| crystal | space group | system | theory | remark | result |
|---|---|---|---|---|---|
| low-density non-crystalline InGaZnO4 (mass density 5.53 g/cm³) | - | O atom (bonded to 2 In, 1 Ga and 1 Zn; to 2 In and 1 Ga without the defect; 3.43 Å from the defect) at an O vacancy with one H 4.3 Å away (charge +1; as H on metal; the missing O was bonded to 3 Ga and 1 Zn; the metals nearest to the vacant site are Ga at 2.1 Å, Zn at 2.2 Å, Ga at 2.4 Å, Ga at 2.5 Å and Ga at 3.1 Å) | HSE06 on r²SCAN geometries | such values missed their lab check; a learned potential made the glass; the structure isn't a minimum in HSE06 | nuclear quadrupole coupling constant C_Q of ¹⁷O 3.49 MHz |
| SiO2 on the polar faces of 4H-SiC | - | Si atom (bonded to 3 C at 1.83 to 1.88 Å and 1 N at 1.90 Å; bonded to the added N; 1.0 Å into the 4H-SiC from the interface at the Si face (0001) of 4H-SiC) at a C dangling bond (backed by three Si, a C adatom over a second-layer C) with N in place of the C (charge +2; 0.1 Å into the 4H-SiC from the interface at the Si face (0001) of 4H-SiC) in a stack | HSE06 ΔSCF | atoms' shifts narrowly missed their lab check; one small model of the interface; the frozen core made Si's shifts 12% too large in test molecules | Si 2p core-level shift (CLS) referenced to the average binding energy inside the 4H-SiC with the defect absent 2.24 eV |
| dipalladium silicide | P-62m | vacancy-mediated Sc diffusion, on Pd's site, paired with a vacancy of Pd | PBEsol on r²SCAN geometries | the same calculation in r2SCAN missed its lab check | Ea for diffusion at constant cv 1.26 eV |
| CoCp(CO)2 adsorbed on hydroxylated wurtzite ZnO(0001), with 5.6 bridging OH per nm² | - | coverage 0.92 per nm², intact | r²SCAN+rVV10 | the slab has an unscreened polarization field; a bond of the surface opens | total Bader charge summed over the adsorbate atoms, net of nuclear charge 0.03 e; shift in the local vacuum level above the surface upon adsorption 1.12 eV |
| fluorinated anatase TiO2(101), with 5.2 terminal F and 5.2 bridging F per nm² | - | recoil ejection of O from the surface, kick along the outward normal to the O atom, which has 3 O-Ti bonds to the surface and lies 1.99 Å below the highest atom, 1.16 nm² cell at 0 K, one trajectory after a recoil of 11.64 eV | r²SCAN molecular dynamics | - | peak restoring force on O 7.95 eV/Å; upward shift of the oxygen atom where the force is largest 1.42 angstrom; polar ejection angle θ as the O clears the surface 18 deg; in-plane Ek of the O recoil as it escapes the surface 0.02 eV; E_kin of the slab at the instant the ejected O clears the surface 1.18 eV; maximum displacement magnitude among slab atoms when the O recoil has just cleared the surface 1.03 angstrom |
| one oxygen atom introduced into the amorphous Ta36Si14N50 structure | - | in one cell, at the highest saddle of the easiest endless path, with nearby atoms Si 1.67, Ta 2.02, Ta 2.08 Å away, without zero-point energy | RPBE on rescaled r²SCAN geometries | not checked against measurements; a most stable site has a host atom moved to another place, and a lower one may have been missed; one hop may have a higher saddle; the chain of hops may not join up in DFT; for H in metallic glasses such barriers are mostly above the measured ones; a learned potential made the glass | Ea,diff 2.39 eV |
| reaction Co(tmeda)Cl2* → Co(CH3N(CH3)CH2CHN(CH3)CH3)Cl2* + H* on Co(0001) | - | tmeda: tetramethylethylenediamine | harmonic transition-state theory on RPBE//rev-vdW-DF2 | the barrier may be far too high, as the path may not begin at the reactant's lowest pose; it probably has a faster way to split; further bonds break past the saddle | log10 of the reverse rate coefficient in s⁻¹ per surface site at 300 °C, for unit coverages of the reacting species -3.8; log10 of the reactive sticking coefficient at 300 °C -29.0 |
| reaction Zr(MeCp)* + H* → Zr* + MeCpH* on Al-terminated D023-ZrAl3(110) | - | MeCpH: 1-methylcyclopentadiene | r²SCAN+rVV10//rev-vdW-DF2 | this method puts whole depositions too far uphill | energy of reaction with all species adsorbed separately 2.43 eV |